| Formula | Space group | Theory | Formation energy [eV per atom] | experiment |
|---|---|---|---|---|
| Sb<sub>2</sub>Se<sub>2</sub>S | No. 166 | DFT (r2SCAN) | -0.26 | - |
| Mg2OsSi | P63/mmc | DFT (r2SCAN) | -0.27 | - |
| TaNb | No. 221 | DFT (r2SCAN) | 0.01 | - |
| Rh<sub>3</sub>H<sub>5</sub> | No. 119 | DFT (r2SCAN) | 0.02 | - |
| lutetium metaphosphate | No. 20 | DFT (r2SCAN) | -2.69 | - |
| AcIrIn5 | P4/mmm | DFT (r2SCAN) | -0.47 | - |
| LaAgTa<sub>4</sub>O<sub>12</sub> | No. 38 | DFT (r2SCAN) | -3.00 | - |
| LaZn4Ga | Cmmm | DFT (r2SCAN) | -0.38 | - |
| CaZn<sub>4</sub>Al<sub>8</sub> | No. 139 | DFT-PBE | -0.06 | - |
| YAuAs<sub>2</sub> | No. 129 | r2SCAN+rVV10 | -0.84 | - |
| CsZnSb<sub>2</sub> | No. 14 | DFT (r2SCAN) | -0.36 | - |
| anhydrous sodium sulfate | No. 63 | DFT (r2SCAN) | -1.97 | formation enthalpy = -330.9 kcal/mol (III, 298 K) |